Crystal & Space group & System & Functional & Remark & Result \\
\hline
intermetallic Hf₂MnRh & - & (110)-cut slab, around 9 angstroms thick, outermost manganese swapped out for copper & DFT (r2SCAN) & - & density of states within about 0.2 eV of the Fermi energy 0.520 states/eV per atom \\
tetragonal TiGeO₄ & I4̄m2 & - & hybrid DFT (HSE06) & - & theoretical band-gap energy 3.96 eV \\
Ti4C2PSe & P-6m2 & (11-20) surface, 8.0 Å film & DFT-LDA & - & theoretical band-gap energy 0.00 eV \\
monoclinic intermetallic CoNiCu₃ & Cm & - & hybrid DFT (HSE06) & - & density of states within about 0.4 eV of the Fermi energy 0.287 states/eV per atom; spin polarization P close to the Fermi level -21.76 %; max. atomic spin moment ms 2.150 Bohr magnetons \\
hexagonal ZnMgSSe(101̄0) surface & P6₃mc & 10.4 Å thick & SevenNet-0 (machine-learned potential) & - & γ_surf 0.53 J/m² \\
monoclinic intermetallic ZrTa₅Ru₆(001) surface & P2/m & 13.6 Å thick & DFT (r2SCAN) & - & γ_surf 2.32 J/m² \\
Ba3SnS4 & Pmm2 & neutral Sn vacancy, 32-atom cell, from the pure elements & DFT (r2SCAN) & - & E_form 0.37 eV \\
rhombohedral hafnium tantalum molybdenum carbide HfTa₂MoC₃(112̄0) surface & R3m & 6.2 Å thick & hybrid DFT (HSE06) & doubtful: it includes the strain energy of another functional's geometry & γ_surf 3.55 J/m² \\
LiNbO3-type ULiO₃(112̄0) surface & - & 10.8 Å thick & LDA+U & - & max. atomic spin moment ms 0.852 Bohr magnetons \\
HfZr2S6 & P-3m1 & (11-20) surface, 9.4 Å film & DFT (r2SCAN) & - & mean NN distance 2.486 Å; geometric slab thickness excluding atomic radii 8.700 Å; shortest interatomic distance 2.468 Å \\
orthorhombic intermetallic In₂Al(010) surface & Fddd & 7.2 Å thick & DFT (PBEsol) & - & theoretical band-gap energy 0.00 eV \\
L10 manganese aluminum & - & Zr_Al, substituted fraction x = 1/16 & DFT (PBEsol) & - & ΔE_sub 0.61 eV \\
monoclinic Si₈CGe₇ & Cm & - & hybrid DFT (HSE06) & - & density of states within about 0.4 eV of the Fermi energy 0.028 states/eV per atom \\
monoclinic Zr₅P₂Se₄ & C2/m & P_Zr⁰ (site 3 of 3), cell size N_atoms = 33 & r²SCAN+D3(BJ) & - & density of states within about 0.4 eV of the Fermi energy 0.328 states/eV per atom \\
CaAl2S4 & I422 & K substituting for Ca, 1 in 4 & BLYP & - & ΔE_sub 2.67 eV \\
tetragonal B₄P₂AsSb & P4̄m2 & Te_As, substituted fraction x = 1/8 & hybrid DFT (HSE06) & - & theoretical maximum bandgap in the neighbourhood of the Fermi energy 1.234 eV; theoretical energy separation between the highest filled and lowest empty states 0.000 eV \\